DFT results

At the HSE level, the (11-20) surface of ordered GeSe₀.₅Te₀.₅ (R3m) (4.1 Å film) shows an E_vac − E_VBM of 5.28 eV.
According to HSE, the (110) surface of Sn₂BaO₃ (C2/c) (5.0 Å film) has an E_vac − E_VBM of 5.12 eV.
At the GGA-PBEsol level, the (001) surface of InLiSi₂O₆ (C2/c) (5.1 Å film) shows an E_vac − E_VBM of 6.06 eV.
At the SCAN+rVV10 level, the (101) surface of K₃OBr (P4/mbm) (10.6 Å film) shows an E_vac − E_VBM of 1.72 eV.
At the r²SCAN level, the (100) surface of CdZn4O5 (I-4) (11.0 Å film) shows an E_vac − E_VBM of 6.05 eV.
According to r2SCAN+rVV10, the (100) surface of NiMgO₃ (Pnma) (10.2 Å film) has an E_vac − E_VBM of 6.58 eV.
At the HSE12s level, the (110) surface of Cs5HF4 (I4/m) (20.1 Å film) shows an E_vac − E_VBM of 3.62 eV.
According to DFT-LDA, the (110) surface of ordered Ga₀.₅Al₀.₅Sb (I-42d) (13.0 Å film) has an E_vac − E_VBM of 4.81 eV.
According to WC, a Zn substitutional on As (Zn_As) (site 2 of 2) in a sheet of As₂S₂Se (1 in 8) (remark: doubtful) has an E_vac − E_VBM of 5.47 eV.
At the r²SCAN level, the (110) surface of Zn₂OSe (I-42d) (3.6 Å film) shows an E_vac − E_VBM of 6.36 eV.
At the r²SCAN level, the (100) surface of Zn₃SSeTe (Imm2) (6.1 Å film) shows an E_vac − E_VBM of 5.49 eV.
At the DFT-LDA level, the (001) surface of BaSnF6 (Fm-3m) (4.5 Å film) shows an E_vac − E_VBM of 8.68 eV.